{"formula": "orthorhombic NaP", "sg": "P212121", "xc": "r2SCAN meta-GGA", "elastic shear modulus [GPa]": 15, "Young's modulus [GPa]": 38}
{"formula": "tetragonal CaAg2O4", "sg": "I41/a", "xc": "r2SCAN+U", "elastic shear modulus [GPa]": 49, "Young's modulus [GPa]": 129}
{"formula": "tetragonal Sc5SiSe4", "sg": "I4/m", "xc": "r2SCAN meta-GGA", "elastic shear modulus [GPa]": 52, "Young's modulus [GPa]": 129}
{"formula": "BeHgSi2Sb4", "sg": "I-4", "xc": "r2SCAN meta-GGA", "elastic shear modulus [GPa]": 34, "Young's modulus [GPa]": 86}
{"formula": "rhombohedral BiNi2InO6", "sg": "R3", "xc": "r2SCAN+U", "elastic shear modulus [GPa]": 75, "Young's modulus [GPa]": 194}
{"formula": "KDyCdTe3", "sg": "Cmcm", "xc": "r2SCAN+rVV10", "elastic shear modulus [GPa]": 12, "Young's modulus [GPa]": 30}
{"formula": "cubic ScNi4In", "sg": "F-43m", "xc": "r2SCAN+rVV10", "elastic shear modulus [GPa]": 74, "Young's modulus [GPa]": 193}
{"formula": "tetragonal Y4HfN5", "sg": "I4/m", "xc": "r2SCAN meta-GGA", "elastic shear modulus [GPa]": 141, "Young's modulus [GPa]": 339}
{"formula": "P2Se3", "sg": "P21/c", "xc": "r2SCAN+rVV10", "elastic shear modulus [GPa]": 12, "Young's modulus [GPa]": 31}
{"formula": "rhombohedral CdInSbS", "sg": "R3m", "xc": "r2SCAN+rVV10", "elastic shear modulus [GPa]": 19, "Young's modulus [GPa]": 51}
{"formula": "orthorhombic Sr3Ni4Cu2P6", "sg": "Immm", "xc": "r2SCAN meta-GGA", "elastic shear modulus [GPa]": 48, "Young's modulus [GPa]": 122}
{"formula": "YSc2S4", "sg": "Cmcm", "xc": "r2SCAN meta-GGA", "elastic shear modulus [GPa]": 48, "Young's modulus [GPa]": 121}
{"formula": "cubic Pt7Sb", "sg": "Fm-3m", "xc": "r2SCAN meta-GGA", "elastic shear modulus [GPa]": 33, "Young's modulus [GPa]": 95}
{"formula": "cubic NaAg3HfTe4", "sg": "P-43m", "xc": "r2SCAN meta-GGA", "elastic shear modulus [GPa]": 7, "Young's modulus [GPa]": 18}
{"formula": "orthorhombic ordered Zr4.5Ti0.5In", "sg": "Pmmm", "xc": "r2SCAN meta-GGA", "elastic shear modulus [GPa]": 36, "Young's modulus [GPa]": 96}
{"formula": "SmCo2B2", "sg": "I4/mmm", "xc": "r2SCAN+rVV10", "elastic shear modulus [GPa]": 108, "Young's modulus [GPa]": 264}
{"formula": "trigonal GeSe2", "sg": "P-3m1", "xc": "r2SCAN+rVV10", "elastic shear modulus [GPa]": 22, "Young's modulus [GPa]": 56, "experiment": "GeSe2 (amorphous): shear modulus = 10 GPa, Young's modulus = 27.5 GPa"}
{"formula": "Cr2B", "sg": "Fddd", "xc": "DFT (PBEsol)", "elastic shear modulus [GPa]": 198, "Young's modulus [GPa]": 492}
{"formula": "trigonal CaMgZnP2", "sg": "P3m1", "xc": "r2SCAN+rVV10", "elastic shear modulus [GPa]": 49, "Young's modulus [GPa]": 119}
{"formula": "hexagonal HoMn2", "sg": "P63/mmc", "xc": "r2SCAN meta-GGA", "elastic shear modulus [GPa]": 43, "Young's modulus [GPa]": 103}
{"formula": "rhombohedral AgAs3", "sg": "R-3m", "xc": "r2SCAN+rVV10", "elastic shear modulus [GPa]": 37, "Young's modulus [GPa]": 98}
{"formula": "orthorhombic ThBN", "sg": "Cmcm", "xc": "r2SCAN meta-GGA", "elastic shear modulus [GPa]": 123, "Young's modulus [GPa]": 305}
{"formula": "orthorhombic Nd3FeO6", "sg": "Cmc21", "xc": "r2SCAN+U", "elastic shear modulus [GPa]": 55, "Young's modulus [GPa]": 146}
{"formula": "hexagonal Sc3NiAl3Ge2", "sg": "P-62m", "xc": "r2SCAN meta-GGA", "elastic shear modulus [GPa]": 78, "Young's modulus [GPa]": 188}